First-principles data

An O atom (bonded to 2 In and 1 Zn; 3.32 Å from the defect) at an O vacancy holding one H (charge +1; as H on metal; the missing O was bonded to 2 In and 1 Ga; nearest metals Ga at 1.9 Å, In at 2.3 Å, In at 2.3 Å, Zn at 3.0 Å and In at 3.7 Å) in amorphous oxide with a metal composition of In:Ga:Zn = 1:2:1 was studied in r2SCAN meta-GGA (remark: not checked against measurements; a learned potential made the glass; without the cell's charged background, about 0.2 eV higher per unit of positive charge; with the core hole its sign may differ), where its O 1s binding energy shift without final-state effects, relative to the O average in the defect-free film equals -0.39 eV and its initial-state O 1s core-level shift (CLS) from the same atom's binding energy in the pristine structure equals 0.19 eV.
Within r2SCAN meta-GGA, an O atom (bonded to 4 In; 2.62 Å from the defect) at interstitial H (charge -1; as H on metal; nearest metals In at 1.8 Å, In at 1.9 Å, In at 3.0 Å, In at 3.4 Å and Zn at 3.7 Å) in amorphous In-Zn oxide (In:Zn = 2:1) (remark: not checked against measurements; a learned potential made the glass; usually not the lowest form at this charge; includes a lasting rearrangement of the glass; without the cell's charged background, about 0.2 eV higher per unit of positive charge; with the core hole its sign may differ) is found to have an O 1s binding energy shift without final-state effects, relative to the O average in the defect-free film of -0.07 eV and an initial-state O 1s core-level shift (CLS) from the same atom's binding energy in the pristine structure of -0.05 eV.
An O atom (bonded to 3 In; 3.40 Å from the defect) at an O vacancy holding one H (charge +1; as H on metal; the missing O was bonded to 2 In and 1 Ga; nearest metals Ga at 2.0 Å, In at 2.1 Å, In at 2.2 Å, In at 3.4 Å and In at 3.6 Å) in non-crystalline In-Ga oxide of metal composition In:Ga = 2:1 was studied in r2SCAN meta-GGA (remark: not checked against measurements; a learned potential made the glass; includes a lasting rearrangement of the glass; without the cell's charged background, about 0.2 eV higher per unit of positive charge; with the core hole its sign may differ), where its O 1s binding energy shift without final-state effects, relative to the O average in the defect-free film equals -0.53 eV and its initial-state O 1s core-level shift (CLS) from the same atom's binding energy in the pristine structure equals 0.11 eV.
An O atom (bonded to 1 Ga and 2 Zn; 3.88 Å from the defect) at interstitial H (charge -1; as H on metal; nearest metals Zn at 1.6 Å, Zn at 1.8 Å, Ga at 2.5 Å, Zn at 3.1 Å and In at 3.2 Å) in amorphous oxide with a metal composition of In:Ga:Zn = 1:3:6 was studied in r2SCAN meta-GGA (remark: not checked against measurements; a learned potential made the glass; usually not the lowest form at this charge; without the cell's charged background, about 0.2 eV higher per unit of positive charge; with the core hole its sign may differ), where its O 1s binding energy shift without final-state effects, relative to the O average in the defect-free film equals -0.48 eV and its initial-state O 1s core-level shift (CLS) from the same atom's binding energy in the pristine structure equals 0.07 eV.
An O atom (bonded to 4 In; 2.70 Å from the defect) at an O vacancy with one H 3.7 Å away (charge -1; as H on metal; the missing O was bonded to 3 In; the metals nearest to the vacant site are In at 1.9 Å, In at 2.0 Å, In at 2.4 Å, In at 2.7 Å and Zn at 4.0 Å) in amorphous In-Zn oxide (In:Zn = 5:1) was studied in r2SCAN meta-GGA (remark: not checked against measurements; a learned potential made the glass; the structure isn't a minimum in HSE06; it may ionize in a larger cell; metals trap two of the electrons, and in HSE06 such forms are almost never as stable as charge +1; without the cell's charged background, about 0.2 eV higher per unit of positive charge; with the core hole its sign may differ), where its O 1s binding energy shift without final-state effects, relative to the O average in the defect-free film equals -0.16 eV and its initial-state O 1s core-level shift (CLS) from the same atom's binding energy in the pristine structure equals -0.20 eV.
An O atom (bonded to 2 Ga and 2 Zn; 2.67 Å from the defect) at an O vacancy holding one H (charge -1; as H on metal; the missing O was bonded to 1 Ga and 3 Zn; nearest metals Ga at 1.6 Å, Zn at 1.7 Å, Zn at 2.1 Å, Zn at 2.2 Å and Zn at 3.0 Å) in non-crystalline Ga-Zn oxide of metal composition Ga:Zn = 1:5 was studied in r2SCAN meta-GGA (remark: not checked against measurements; a learned potential made the glass; it may ionize in a larger cell; metals trap two of the electrons, and in HSE06 such forms are almost never as stable as charge +1; without the cell's charged background, about 0.2 eV higher per unit of positive charge; with the core hole its sign may differ), where its O 1s binding energy shift without final-state effects, relative to the O average in the defect-free film equals 0.65 eV and its initial-state O 1s core-level shift (CLS) from the same atom's binding energy in the pristine structure equals -0.12 eV.
Within r2SCAN meta-GGA, an O atom (bonded to 2 Ga and 1 Zn; 3.83 Å from the defect) at an O vacancy (charge 0; the missing O was bonded to 3 Ga; nearest metals Ga at 1.5 Å, Ga at 1.5 Å, Ga at 2.0 Å, Ga at 3.2 Å and Zn at 3.3 Å) in non-crystalline Ga-Zn oxide of metal composition Ga:Zn = 5:1 (remark: not checked against measurements; a learned potential made the glass; with the core hole its sign may differ) is found to have an O 1s binding energy shift without final-state effects, relative to the O average in the defect-free film of -0.07 eV and an initial-state O 1s core-level shift (CLS) from the same atom's binding energy in the pristine structure of -0.13 eV.
Within r2SCAN meta-GGA, an O atom (of a hydroxyl; neighbours Ga at 1.84 Å (which has 4 O), Zn at 2.00 Å (4 O); H at 0.973 Å; 0.97 Å from the defect) at interstitial H (charge +1; as a hydroxyl; nearest metals Ga at 2.5 Å, Zn at 2.6 Å, Ga at 3.2 Å, Zn at 3.3 Å and Ga at 3.3 Å) in non-crystalline Ga-Zn oxide of metal composition Ga:Zn = 2:1 (remark: not checked against measurements; a learned potential made the glass; includes a lasting rearrangement of the glass; without the cell's charged background, about 0.2 eV higher per unit of positive charge; with the core hole its sign may differ) is found to have an O 1s binding energy shift without final-state effects, relative to the O average in the defect-free film of 0.76 eV and an initial-state O 1s core-level shift (CLS) from the same atom's binding energy in the pristine structure of 0.41 eV.
Within r2SCAN meta-GGA, an O atom (bonded to 3 In; 2.18 Å from the defect) at interstitial H (charge +1; as a hydroxyl; nearest metals Ga at 2.4 Å, In at 2.6 Å, Ga at 2.6 Å, In at 2.9 Å and In at 2.9 Å) in amorphous oxide with a metal composition of In:Ga:Zn = 3:1:1 (remark: not checked against measurements; a learned potential made the glass; without the cell's charged background, about 0.2 eV higher per unit of positive charge; with the core hole its sign may differ) is found to have an O 1s binding energy shift without final-state effects, relative to the O average in the defect-free film of -0.49 eV and an initial-state O 1s core-level shift (CLS) from the same atom's binding energy in the pristine structure of 0.18 eV.
An O atom (neighbours In at 2.07 Å (which has 5 O), In at 2.16 Å (5 O), In at 2.17 Å (5 O), In at 2.30 Å (5 O)) in amorphous In-Ga-Zn oxide (In:Ga:Zn = 3:2:1) (defect-free, quenched sample 6) was studied in r2SCAN meta-GGA (remark: not checked against measurements; a learned potential made the glass), where its O 1s binding energy shift without final-state effects, relative to the O average in the defect-free film equals 0.19 eV.
Within r2SCAN meta-GGA, an O atom (bonded to 2 In and 1 Ga; 2.55 Å from the defect) at an O vacancy holding two H (charge 0; as two H on metals; the missing O was bonded to 2 In and 1 Ga; nearest metals Ga at 1.7 Å, In at 2.2 Å, In at 2.2 Å, In at 3.6 Å and Ga at 3.7 Å) in non-crystalline In-Ga oxide of metal composition In:Ga = 1:1 (remark: not checked against measurements; a learned potential made the glass; with the core hole its sign may differ) is found to have an O 1s binding energy shift without final-state effects, relative to the O average in the defect-free film of -0.12 eV and an initial-state O 1s core-level shift (CLS) from the same atom's binding energy in the pristine structure of 0.06 eV.
An O atom (bonded to 1 In, 1 Ga and 2 Zn; 3.26 Å from the defect) at an O vacancy (charge 0; the missing O was bonded to 1 In, 1 Ga and 1 Zn; nearest metals In at 1.8 Å, Ga at 2.0 Å, Zn at 2.2 Å, In at 3.3 Å and In at 3.5 Å) in amorphous oxide with a metal composition of In:Ga:Zn = 2:3:1 was studied in r2SCAN meta-GGA (remark: not checked against measurements; a learned potential made the glass; includes a lasting rearrangement of the glass; with the core hole its sign may differ), where its O 1s binding energy shift without final-state effects, relative to the O average in the defect-free film equals -0.23 eV and its initial-state O 1s core-level shift (CLS) from the same atom's binding energy in the pristine structure equals -0.12 eV.
An O atom (bonded to 2 Ga and 1 Zn; 3.09 Å from the defect) at an O vacancy (charge 0; the missing O was bonded to 2 Ga and 1 Zn; nearest metals Ga at 1.5 Å, Ga at 1.6 Å, Zn at 1.9 Å, Ga at 3.5 Å and Zn at 3.5 Å) in amorphous oxide with a metal composition of In:Ga:Zn = 1:3:2 was studied in r2SCAN meta-GGA (remark: not checked against measurements; a learned potential made the glass; with the core hole its sign may differ), where its O 1s binding energy shift without final-state effects, relative to the O average in the defect-free film equals -0.07 eV and its initial-state O 1s core-level shift (CLS) from the same atom's binding energy in the pristine structure equals -0.04 eV.
Within r2SCAN meta-GGA, an O atom (bonded to 3 Ga; 1.70 Å from the defect) at an O vacancy holding two H (charge +2; as one H on metal and a hydroxyl; the missing O was bonded to 3 Ga; nearest metals Ga at 1.5 Å, Zn at 2.9 Å, Ga at 3.0 Å, Ga at 3.0 Å and Ga at 3.0 Å) in amorphous In-Ga-Zn oxide (In:Ga:Zn = 1:4:1) (remark: not checked against measurements; a learned potential made the glass; includes a lasting rearrangement of the glass; without the cell's charged background, about 0.2 eV higher per unit of positive charge; with the core hole its sign may differ) is found to have an O 1s binding energy shift without final-state effects, relative to the O average in the defect-free film of 0.44 eV and an initial-state O 1s core-level shift (CLS) from the same atom's binding energy in the pristine structure of 0.37 eV.
Within r2SCAN meta-GGA, an O atom (bonded to 2 In and 2 Zn; 2.05 Å from the defect) at an O vacancy (charge +2; the missing O was bonded to 4 Zn; nearest metals Zn at 1.9 Å, Zn at 2.2 Å, Zn at 2.4 Å, Zn at 2.7 Å and Zn at 2.9 Å) in amorphous oxide with a metal composition of In:Ga:Zn = 1:1:2 (remark: not checked against measurements; a learned potential made the glass; without the cell's charged background, about 0.2 eV higher per unit of positive charge; with the core hole its sign may differ) is found to have an O 1s binding energy shift without final-state effects, relative to the O average in the defect-free film of -0.13 eV and an initial-state O 1s core-level shift (CLS) from the same atom's binding energy in the pristine structure of 0.17 eV.
An O atom (bonded to 3 Ga; 3.17 Å from the defect) at interstitial H (charge +1; as a hydroxyl; nearest metals Ga at 2.5 Å, Ga at 2.6 Å, Ga at 2.8 Å, Ga at 2.9 Å and In at 3.1 Å) in amorphous In-Ga oxide (In:Ga = 1:2) was studied in r2SCAN meta-GGA (remark: not checked against measurements; a learned potential made the glass; includes a lasting rearrangement of the glass; without the cell's charged background, about 0.2 eV higher per unit of positive charge; with the core hole its sign may differ), where its O 1s binding energy shift without final-state effects, relative to the O average in the defect-free film equals 0.25 eV and its initial-state O 1s core-level shift (CLS) from the same atom's binding energy in the pristine structure equals -0.04 eV.